DFT-HSE06 gives electrons in DySBr [Pmmn, #59] a Seebeck coefficient at 900 K (doping 1e+18 per cm³) of -766 μV/K, a Seebeck coefficient at 900 K (doping 1e+19 per cm³) of -568 μV/K, a Seebeck coefficient at 900 K (doping 1e+20 per cm³) of -373 μV/K and a Seebeck coefficient at 900 K (doping 1e+21 per cm³) of -189 μV/K.
HSE06 + spin-orbit coupling gives holes in Hg2ZnS3 [Cmc21] a Seebeck coefficient at 900 K (doping 1e+18 per cm³) of 698 μV/K, a Seebeck coefficient at 900 K (doping 1e+19 per cm³) of 502 μV/K, a Seebeck coefficient at 900 K (doping 1e+20 per cm³) of 307 μV/K and a Seebeck coefficient at 900 K (doping 1e+21 per cm³) of 137 μV/K.
r2SCAN + spin-orbit coupling gives holes in Na5Hf2F13 [C2/m, #12] (remark: The holes are so heavy that they may hop rather than move in bands, which the calculation assumes) a Seebeck coefficient at 900 K (doping 1e+18 per cm³) of 853 μV/K, a Seebeck coefficient at 900 K (doping 1e+19 per cm³) of 654 μV/K, a Seebeck coefficient at 900 K (doping 1e+20 per cm³) of 456 μV/K and a Seebeck coefficient at 900 K (doping 1e+21 per cm³) of 256 μV/K.
r2SCAN + spin-orbit coupling predicts that electrons in Mg2Ge3O8 [C2/m] has a Seebeck coefficient at 900 K (doping 1e+18 per cm³) of -502 μV/K, a Seebeck coefficient at 900 K (doping 1e+19 per cm³) of -307 μV/K and a Seebeck coefficient at 900 K (doping 1e+20 per cm³) of -131 μV/K.